With r2SCAN meta-GGA, we obtain for a neutral Va$_{Pd}$ center (site 3 of 5) in BiPd$_{14}$Zr [#123] (vs. pure elements, 32 atoms/cell) an energy of formation of 1.60 eV.
Calculations on a neutral Va$_{O}$ center in B$_{2}$GeMgO$_{6}$ [#148] (vs. pure elements, 40 atoms/cell) with AM05 (remark: doubtful: it includes the strain energy of another functional's geometry) yield an energy of formation of 5.36 eV.
Calculations on a neutral Cr$_{Co}$ center in Co$_{3}$CrMg$_{2}$S$_{8}$ [#166] (vs. pure elements, 28 atoms/cell) with r2SCAN meta-GGA (remark: not the ground state) yield an energy of formation of -1.50 eV.
With PET-OMAD-S (machine-learned potential), we obtain for a neutral Va$_{Cu}$ center in Al$_{6}$CuRu [#10] (vs. pure elements, 32 atoms/cell) an energy of formation of 0.77 eV.
Calculations on a neutral K interstitial in KGeVCl6 [P312] (27-atom cell, from the pure elements) with r2SCAN+D3(BJ)-ATM yield an energy of formation of -2.83 eV.
Calculations on a neutral Va$_{F}$ center in FNiO$_{2}$ [#20] (vs. pure elements, 32 atoms/cell) with r2SCAN meta-GGA (remark: doubtful: the cells may be in different spin or electronic states, so their differences needn't come from the stated change) yield an energy of formation of -0.16 eV.
With optB88-vdW, we obtain for a neutral Sb$_{Ga}$ center (site 5 of 5) in AsGa$_{5}$InSb$_{5}$ [#156] (vs. pure elements, 36 atoms/cell) (remark: doubtful: it includes the strain energy of another functional's geometry) an energy of formation of 1.91 eV.
With GAM, we obtain for a neutral Sb$_{Co}$ center in CoFeSb$_{2}$Ti$_{2}$ [#160] (vs. pure elements, 24 atoms/cell) (remark: doubtful: it includes the strain energy of another functional's geometry) an energy of formation of 2.51 eV.